a-Si$_{3}$N$_{4}$ surface bearing 4.3 NH$_{2}$ groups and 4.3 NH groups per nm², MoO2Cl2 adsorbed on a full inhibitor layer of pinacolborane (bound by HBpin + H* → BC6H12O2* + H2; 1.7 per nm²), 1.16 nm² supercell, gas pressure 10 Pa; transition-state theory on rev-vdW-DF2//r2SCAN+rVV10 (remark: not checked against measurements; one patch of a glass that a learned potential made; the slab has a lower form; with estimated vibrations); log10 of the equilibrium site occupancy (fraction of sites) by the intact molecule at 400 °C, neglecting reactions: -9.7
amorphous HfO$_{2}$ surface with an OH density of 6.7 nm⁻², tetrakis(dimethylamido)hafnium adsorbed on a full inhibitor layer of acetic acid (bound by AcOH + OH* → C2H3O2* + H2O; 6.7 per nm²), 1.19 nm² supercell, gas pressure 10 Pa; transition-state theory on r2SCAN+rVV10 (remark: not checked against measurements; one patch of a glass that a learned potential made; with estimated vibrations); log10 of the equilibrium site occupancy (fraction of sites) by the intact molecule at 250 °C, neglecting reactions: -12.5
amorphous SiO2 with 4.1 OH per nm², HfCl4 adsorbed on a full inhibitor layer of pivalic acid (bound by tBuCOOH + OH* → C5H9O2* + H2O; 2.8 per nm²), less one molecule per cell,, 1.45 nm² cell, gas at 10 Pa; transition-state theory on HSE06-D3(BJ)//r2SCAN+rVV10 (remark: not checked against measurements; one patch of a glass that a learned potential made; the slab has a lower form; with estimated vibrations); log10 of the equilibrium site occupancy (fraction of sites) by the intact molecule at 250 °C, neglecting reactions: -0.9
bare Cu(111), tetrakis(ethylmethylamido)hafnium adsorbed on a full inhibitor layer of acetic acid (bound by AcOH → C2H3O2* + ½ H2; 6.7 per nm²), less one molecule per cell,, 1.48 nm² cell, gas at 10 Pa; transition-state theory on rev-vdW-DF2//r2SCAN+rVV10 (remark: not checked against measurements; with estimated vibrations); log10 of the equilibrium site occupancy (fraction of sites) by the intact molecule at 250 °C, neglecting reactions: -11.5
bare W(110), (cyclopentadienyl)tris(dimethylamido)hafnium adsorbed, 1.13 nm² cell, gas at 10 Pa; transition-state theory on optB88-vdW//r2SCAN+rVV10 (remark: not checked against measurements; crowded by its periodic images; the adsorbed molecule has a nearly broken bond); log10 of the equilibrium site occupancy (fraction of sites) by the intact molecule at 250 °C, neglecting reactions: 0.0
hydroxylated m-ZrO$_{2}$($\bar{1}$11), bridging OH coverage 4.5 nm⁻², (cyclopentadienyl)tris(dimethylamido)hafnium adsorbed, 1.33 nm² supercell, gas pressure 10 Pa; transition-state theory on HSE06-D3(BJ)//r2SCAN+rVV10 (remark: not checked against measurements; a lower, reacted state exists; includes a rearrangement of the surface); log10 of the equilibrium site occupancy (fraction of sites) by the intact molecule at 250 °C, neglecting reactions: -4.7
bare Pt(111) surface, tricarbonyl(trimethylenemethane)ruthenium adsorbed on a full inhibitor layer of trimethoxy(propyl)silane (bound by Si(nPr)(OMe)3 → SiC6H15O3* + ½ H2; 1.8 per nm²), less one molecule per cell,, 1.67 nm² supercell, gas pressure 10 Pa; transition-state theory on r2SCAN+rVV10 (remark: not checked against measurements; with estimated vibrations); log10 of the equilibrium site occupancy (fraction of sites) by the intact molecule at 250 °C, neglecting reactions: 0.0
H-terminated Si$_{0.5}$Ge$_{0.5}$(100)-(2×1) (one H per dimer atom), SiH4 adsorbed, 1.22 nm² supercell, gas pressure 10 Pa; transition-state theory on optB88-vdW//r2SCAN+rVV10 (remark: not checked against measurements; one random arrangement of the alloy); log10 of the equilibrium site occupancy (fraction of sites) by the intact molecule at 250 °C, neglecting reactions: -7.6
amorphous Al$_{2}$O$_{3}$ surface with an OH density of 7.2 nm⁻², MoO2Cl2 adsorbed on a full inhibitor layer of tris(dimethylamino)(methyl)silane (bound by SiMe(NMe2)3 + H* → SiC5H15N2* + C2H7N; 1.8 per nm²), 1.11 nm² supercell, gas pressure 10 Pa; transition-state theory on HSE06-D3(BJ)//r2SCAN+rVV10 (remark: not checked against measurements; one patch of a glass that a learned potential made; the slab has a lower form; with estimated vibrations); log10 of the equilibrium site occupancy (fraction of sites) by the intact molecule at 400 °C, neglecting reactions: -4.7
bare Ru(0001) surface, tricarbonyl(1,3-cyclohexadiene)ruthenium adsorbed on a full inhibitor layer of acetic acid (bound by AcOH → C2H3O2* + ½ H2; 7.6 per nm²), less one molecule per cell,, 1.57 nm² supercell, gas pressure 10 Pa; transition-state theory on rev-vdW-DF2//r2SCAN+rVV10 (remark: not checked against measurements; with estimated vibrations); log10 of the equilibrium site occupancy (fraction of sites) by the intact molecule at 250 °C, neglecting reactions: -11.5
bare Mo(110) surface, MoO2Br2 adsorbed on a full inhibitor layer of acetylacetone (enol) (bound by Hacac → C5H7O2* + ½ H2; 3.3 per nm²), 1.54 nm² supercell, gas pressure 10 Pa; transition-state theory on rev-vdW-DF2//r2SCAN+rVV10 (remark: not checked against measurements; it binds more strongly between the inhibitors; rates may be too high at low temperature; the adsorbed precursor is ionized, so this holds only at about one per cell; with estimated vibrations); log10 of the equilibrium site occupancy (fraction of sites) by the intact molecule at 400 °C, neglecting reactions: -8.7
bare TiN(100) surface, MoO2Cl2 adsorbed on a full inhibitor layer of 1,3-dimethylimidazol-2-ylidene (bound by IMe → C5H7N2* + ½ H2; 3.4 per nm²), less one molecule per cell,, 1.78 nm² supercell, gas pressure 10 Pa; transition-state theory on r2SCAN+rVV10 (remark: not checked against measurements; its electronic state is in doubt; with estimated vibrations); log10 of the equilibrium site occupancy (fraction of sites) by the intact molecule at 400 °C, neglecting reactions: 0.0
4H-SiC(0001):H (one Si–H bond per topmost Si), (dimethylamino)trimethylsilane adsorbed, 0.98 nm² supercell, gas pressure 10 Pa; transition-state theory on rev-vdW-DF2//r2SCAN+rVV10 (remark: not checked against measurements; on the hexagonally stacked one of this polytype's two terraces); log10 of the equilibrium site occupancy (fraction of sites) by the intact molecule at 250 °C, neglecting reactions: -9.2
AlN(0001) slab in which three of every four top aluminum atoms carry NH$_{2}$ and the fourth carries NH$_{3}$, Mo(CO)6 adsorbed, 1.00 nm² supercell, gas pressure 10 Pa; transition-state theory on HSE06-D3(BJ)//r2SCAN+rVV10 (remark: not checked against measurements; the polar slab has an unscreened field); log10 of the equilibrium site occupancy (fraction of sites) by the intact molecule at 250 °C, neglecting reactions: -8.9